Crystal & Space group & Case & Method & Result & lab value \\
\hline
NiAgCuAl & Pmmm, No. 47 & - & r²SCAN & unit-cell edge length a 3.518 Å; b 3.783 Å; lattice parameter c 3.952 Å; density 8.117 g/cm3; mean distance to the closest neighbouring atom 2.583 Å; smallest first-neighbour distance of nickel 2.583 Å & - \\
Y4P3Bi & Pm-3m, No. 221 & pressure: 0.5 GPa & r²SCAN & unit-cell edge length a 5.845 Å; density 5.467 g/cm3; mean distance to the closest neighbouring atom 2.923 Å; smallest first-neighbour distance of bismuth 2.923 Å; distance from Bi to its farthest first-shell neighbor 2.923 Å; relative volume change -0.652 % & - \\
HfSi2O6 & C222, No. 21 & pressure: 5 GPa & r²SCAN & unit-cell edge length a 5.098 Å; b 9.600 Å; lattice parameter c 5.906 Å; density 3.800 g/cm3; mean distance to the closest neighbouring atom 1.634 Å; mean distance between the hafnium site and the 4 closest atoms 1.912 Å & - \\
Al3S4 & C2/m & - & r²SCAN & unit-cell edge length a 12.88 Å; b 3.495 Å; lattice parameter c 6.005 Å; density 2.821 g/cm3; mean distance to the closest neighbouring atom 2.383 Å; β (conventional cell) 114.4 degrees & - \\
V4AgAuS8 & Cm, No. 8 & - & r²SCAN & unit-cell edge length a 6.415 Å; b 15.06 Å; lattice parameter c 6.397 Å; density 4.746 g/cm3; mean distance to the closest neighbouring atom 2.325 Å; β (conventional cell) 120.0 degrees & - \\
Mn2SnGe & I4mm, No. 107 & - & r²SCAN & unit-cell edge length a 2.876 Å; lattice parameter c 14.41 Å; density 8.396 g/cm3; mean distance to the closest neighbouring atom 2.510 Å; smallest first-neighbour distance of manganese 2.453 Å; distance from Mn to its farthest first-shell neighbor 2.876 Å & - \\
Te & Pm-3m & at 1.5 GPa & GGA-PBEsol & unit-cell edge length a 3.125 Å; density 6.945 g/cm3; mean distance to the closest neighbouring atom 3.125 Å; smallest first-neighbour distance of tellurium 3.125 Å; distance from Te to its farthest first-shell neighbor 3.125 Å; relative volume change -2.380 % & Te (A8, P3121) at ambient pressure: density = 6.23 g/cm³ (X-ray) \\
VHf2TaSi4 & Pmmm, No. 47 & pressure: 3 GPa & r²SCAN & unit-cell edge length a 3.631 Å; b 4.531 Å; lattice parameter c 7.506 Å; density 9.430 g/cm3; mean distance to the closest neighbouring atom 2.576 Å; smallest first-neighbour distance of vanadium 2.519 Å & - \\